## Sc₂Pd₈P in Immm
r²SCAN results
atomic volume: 15.7 A^3/atom

## Ti₄FeRu₅ in P4/mmm
r²SCAN results
nearest-neighbour Ti–Ru distance: 2.61 Å
nearest-neighbour Fe–Ru distance: 2.62 Å

## YRh₆As₄ in P6̄m2
r²SCAN results
average Bader volume per Y atom: 14.4 Å^3
average Bader volume per Rh atom: 16.0 Å^3
average Bader volume per As atom: 15.2 Å^3

## K₃FeAs₂ in Ibam
r²SCAN+rVV10 results
m_e* along c: 1.4 m₀
electron effective mass along a: 2.3 m₀
electron effective mass m_e* along the b direction: 27 m₀

## RhPd3Si4 in Pm
r²SCAN results
elastic constant C11: 289 GPa
elastic constant C12: 141 GPa
elastic constant C13: 109 GPa
elastic constant C22: 200 GPa
elastic constant C23: 159 GPa
elastic constant C33: 288 GPa

## Mn6OF11 in Amm2
r²SCAN+U results
calculated total gap width in the non-metallic spin channel: 3.79 eV

## Ti₅Ni₇ in P3̄m1
r²SCAN results
heat of formation: -0.34 eV/atom

## Mg₈V₅O₁₆ in P1
r²SCAN+U results
Pugh's ratio B/G: 1.92
longitudinal elastic wave velocity (v_l): 8.41 km s⁻¹
speed of sound (transverse waves): 4.66 km s⁻¹
mean sound velocity v_m: 5.19 km s⁻¹
θ_D: 715 K
minimum lattice thermal conductivity κ_min: 2.1 W/(m K)

## YSc₂Ir in Cmcm
r²SCAN results
J_s: 0.12 T
spin polarization of the density of states at the Fermi level: 7 %

## C9H9NO4 in P-1
r²SCAN+rVV10 shifted to the HSE06 gap results
threshold energy for direct absorption of 1 per micrometer: 3.57 eV
calculated absorption onset relative to the band gap: 0.02 eV
threshold energy for direct absorption of 10 per micrometer: 3.84 eV
direct-transition absorption coefficient α(589 nm): 0.00 per μm
ideal solar cell efficiency for a 0.5 μm thick absorber with direct absorption only: 1.0 %

## Sc3CoGa in Fmmm
r²SCAN results
n(Ga 4p) per atom summed over filled states: 2.7
gallium 4p band centre (filled states only, Fermi level at zero): -2.47 eV

## In₂GaBr₃ in Immm
r²SCAN+rVV10 results
convex hull distance ΔE_hull: 122 meV atom⁻¹
crystal binding energy relative to isolated atoms: 2.72 eV/atom
density: 4.48 g cm⁻³

## SbP₂O₇ in P2₁
r²SCAN results
electron DOS effective mass: 3.0 m₀
conduction band effective density of states N_c at 300 K: 1.3e+20 cm^-3
ΔE to next CB (same spin): 4.15 eV
hole eff. mass: 2.2 m₀
hole density-of-states effective mass: 4.4 m₀
valence-band effective DOS at 300 K: 2.3e+20 cm^-3

## Hf3GeC2 in P63/mmc
r²SCAN results
DOS(E_F): 0.25 per eV per atom

## Cu₃CoF₈ in P1
r²SCAN+U results
electron effective mass: 7.80 m₀

## La2TaIr4Si3 in P-4m2
r²SCAN results
bare conduction-electron plasma energy E_p: 2.39 eV
minimum Drude plasma frequency over polarization directions: 1.30 eV
lowest plasmon energy ħω_pl: 16.23 eV
α_s (opaque sample): 52 %
daylight transmission at 10 nm thickness: 31 %
width of the photon-energy range with hyperbolic dispersion: 0.00 eV